* diamond-cubic Ge (space group Fd-3m), Cu on Ge's site, at the measured lattice, charge -2, spin 1/2, about Cs symmetry, nucleus: Ge with 4 Ge at 2.45 to 2.47 Å, 5.95 Å from the atom with the most spin, mean of 2 alike: HSE06 (remark: probably depends on the cell's size; sensitive to the k-mesh; the isotropic part lacks core polarization) a_iso(⁷³Ge) -12.4 MHz, ⁷³Ge anisotropic hf coupling A_aniso (A∥ = A_iso + 2A_aniso) -2.28 MHz
* alpha-quartz GeO2 (space group P3_121), P-on-Ge substitution neighboring an Y-on-Ge substitution, charge +1, spin 1/2, about C1 symmetry, nucleus: Ge with 4 O at 1.74 Å, 3.68 Å from the atom with the most spin: r2SCAN on HSE06 geometries (remark: a lower, rearranged state exists; the isotropic part lacks core polarization) a_iso(⁷³Ge) 0.91 MHz, ⁷³Ge anisotropic hf coupling A_aniso (A∥ = A_iso + 2A_aniso) -0.06 MHz